Computed values

* monoclinic HfO$_{2}$ (space group #14), Ba–N defect pair (Ba$_{\mathrm{Hf}}$–N$_{\mathrm{O}}$), charge +2, spin 1/2, on the O site with 3 Hf at a mean 2.08 Å, about C1 symmetry, nucleus: Hf with 7 O at 2.06 to 2.23 Å and 1 N at 2.67 Å, 2.67 Å from the atom with the most spin: PBEsol on HSE06 geometries (remark: the isotropic part lacks core polarization) isotropic hyperfine coupling constant of ¹⁷⁷Hf 14.9 MHz, ¹⁷⁷Hf dipolar HFC A$_{dip}$ (A∥ = A$_{iso}$ + 2A_dip) 2.38 MHz